Computed values

1. C on O's site with added F near the interface of amorphous HfO2 on amorphous In2O3, 6.4 Å into the amorphous In2O3 from interface 1: r2SCAN meta-GGA (remark: one site in one model; shallow levels aren't counted; includes a wider rearrangement of the stack) most stable charge state over the full E$_F$ range of the a-In$_2$O$_3$ bandgap 3 e